First-principles data

tetragonal Nb4Mo [I4/m], biaxial ε_∥ = -0.5%, (001) plane; DFT (PBEsol); DOS within ~0.2 eV of E_F 1.119 states/eV per atom; strain energy per atom 0.583 meV atom⁻¹; mean in-plane stress (negative in compression) -1.245 GPa
orthorhombic Si3C [Imm2], biaxial ε_∥ = -3%, (001) plane; DFT-LDA; DOS within ~0.2 eV of E_F 0.209 states/eV per atom; strain energy per atom 16.99 meV atom⁻¹; mean in-plane stress (negative in compression) -6.380 GPa
tetragonal SnSiAs2 [I-42d]; DFT-LDA; DOS within ~0.2 eV of E_F 0.126 states/eV per atom
hexagonal SrHgSn [P63mc], under uniaxial strain of -1% in the [0001] direction; HSE06 hybrid DFT; DOS within ~0.2 eV of E_F 0.080 states/eV per atom; strain energy per atom 0.236 meV atom⁻¹; uniaxial stress (+ tensile, − compressive) -0.294 GPa
orthorhombic NbNi2 [Immm], (001) in-plane biaxial strain of +3.6%, no out-of-plane cell relaxation; r²SCAN+rVV10; DOS within ~0.2 eV of E_F 0.724 states/eV per atom; average electron speed at the Fermi level 3.651 10⁵ m/s; strain energy per atom 46.21 meV atom⁻¹; mean in-plane stress (negative in compression) 14.85 GPa
Ta4CoCuAl4 [Amm2]; DFT (PBEsol); DOS within ~0.2 eV of E_F 0.628 states/eV per atom; spin polarization near the Fermi level -0.28 %; largest on-site spin moment 0.280 μB
tetragonal TiNbRu2 [P4/mmm]; WC; DOS within ~0.2 eV of E_F 1.069 states/eV per atom; average electron speed at the Fermi level 3.126 10⁵ m/s
monoclinic Zr5Nb [C2/m]; HISS; DOS within ~0.2 eV of E_F 1.118 states/eV per atom
cubic Sc2AgGa [Fm-3m]; r2SCAN meta-GGA (remark: doubtful: the average over energy may be far from the value at the Fermi level itself, and can even change the other way); DOS within ~0.2 eV of E_F 0.627 states/eV per atom
tetragonal BaCaAlAu2 [I-4m2], lattice parameters set to BaCaMgAu2 values; DFT (PBEsol); DOS within ~0.2 eV of E_F 0.642 states/eV per atom; direction-averaged ω_p 3.666 eV; Drude plasma frequency for light polarized in the basal plane 3.852 eV; intraband plasma frequency ω_p (E ∥ c) 3.261 eV; directionally averaged resistivity–mean free path product 18.81 10⁻¹⁶ Ω m²; resistivity–mean free path product in the basal plane 16.42 10⁻¹⁶ Ω m²
tetragonal CdY2Ag [P4/mmm], biaxial ε_∥ = -2.4%, (001) plane; rSCAN; DOS within ~0.2 eV of E_F 0.705 states/eV per atom; average electron speed at the Fermi level 4.017 10⁵ m/s
rhombohedral dimolybdenum nitride [R-3m]; DFT (PBEsol); DOS within ~0.2 eV of E_F 0.563 states/eV per atom; average electron speed at the Fermi level 4.146 10⁵ m/s
cubic Y6Al2C [Fm-3m]; MS-B86bl; DOS within ~0.2 eV of E_F 0.691 states/eV per atom
HfMo3C4 [Cmmm]; r²SCAN-L; DOS within ~0.2 eV of E_F 0.565 states/eV per atom
hexagonal YPd2Al3 [P6/mmm]; DFT-LDA; DOS within ~0.2 eV of E_F 0.415 states/eV per atom
tetragonal HfZrCu2 [P4mm]; optB88-vdW; DOS within ~0.2 eV of E_F 0.577 states/eV per atom; average electron speed at the Fermi level 4.683 10⁵ m/s
NbRuSi [P4/nmm], on the lattice of NbCoSi; r2SCAN meta-GGA; DOS within ~0.2 eV of E_F 0.657 states/eV per atom; direction-averaged ω_p 4.718 eV; Drude plasma frequency for light polarized in the basal plane 5.409 eV; intraband plasma frequency ω_p (E ∥ c) 2.875 eV; directionally averaged resistivity–mean free path product 9.884 10⁻¹⁶ Ω m²; resistivity–mean free path product in the basal plane 7.921 10⁻¹⁶ Ω m²
hexagonal BaSrAu4 [P6/mmm]; r2SCAN meta-GGA; DOS within ~0.2 eV of E_F 0.306 states/eV per atom; direction-averaged ω_p 4.468 eV; Drude plasma frequency for light polarized in the basal plane 5.006 eV; intraband plasma frequency ω_p (E ∥ c) 3.125 eV; directionally averaged resistivity–mean free path product 21.78 10⁻¹⁶ Ω m²; resistivity–mean free path product in the basal plane 17.63 10⁻¹⁶ Ω m²
orthorhombic Ba2PtAu [Amm2], at 6 GPa; r²SCAN+SOC; DOS within ~0.2 eV of E_F 0.546 states/eV per atom; average electron speed at the Fermi level 5.179 10⁵ m/s
Cu3Ag [I4/mmm]; DFT-LDA; DOS within ~0.2 eV of E_F 0.293 states/eV per atom; average electron speed at the Fermi level 10.95 10⁵ m/s
trigonal VTi2SiC4 [P3m1], lattice parameters set to WTi2SiC4 values; r²SCAN+rVV10; DOS within ~0.2 eV of E_F 0.413 states/eV per atom
cubic SrCaAuAg [F-43m]; r²SCAN+SOC; DOS within ~0.2 eV of E_F 0.663 states/eV per atom; average electron speed at the Fermi level 5.730 10⁵ m/s
rhombohedral FeZn5 [R32]; DFT-LDA (remark: not the ground state); DOS within ~0.2 eV of E_F 0.753 states/eV per atom; spin polarization near the Fermi level -56.56 %; largest on-site spin moment 1.333 μB
cubic Ba3MgO [Pm-3m], biaxial ε_∥ = +1%, (001) plane; optB88-vdW; DOS within ~0.2 eV of E_F 0.986 states/eV per atom; strain energy per atom 0.453 meV atom⁻¹; mean in-plane stress (negative in compression) 0.261 GPa
tetragonal copper(II) oxide [P42/mmc]; DFT-LDA; DOS within ~0.2 eV of E_F 0.547 states/eV per atom; average electron speed at the Fermi level 3.068 10⁵ m/s
orthorhombic Ta2NbWRu2 [Cmmm], at 20 GPa; HSE06 hybrid DFT; DOS within ~0.2 eV of E_F 0.349 states/eV per atom
orthorhombic HfTaB4 [Pmmm]; r²SCAN+SOC; DOS within ~0.2 eV of E_F 0.226 states/eV per atom
2H-niobium(IV) selenide, biaxial ε_∥ = +1.5%, (0001) plane; HISS; DOS within ~0.2 eV of E_F 0.787 states/eV per atom
orthorhombic LuRhPtAu [Pmmm], lattice parameters set to ScRhPtAu values; DFT-LDA; DOS within ~0.2 eV of E_F 0.761 states/eV per atom; average electron speed at the Fermi level 3.409 10⁵ m/s
trigonal HfNb2Se6 [P-31m]; rVV10; DOS within ~0.2 eV of E_F 0.574 states/eV per atom; G_Hill 25.47 GPa; VRH Young's modulus 63.19 GPa; elastic stiffness c11 113.7 GPa; elastic stiffness c12 27.06 GPa; elastic stiffness c13 15.12 GPa
cubic AgAl [P213]; rSCAN; DOS within ~0.2 eV of E_F 0.202 states/eV per atom
trigonal NaLiHgF6 [P312]; r2SCAN meta-GGA; DOS within ~0.2 eV of E_F 1.100 states/eV per atom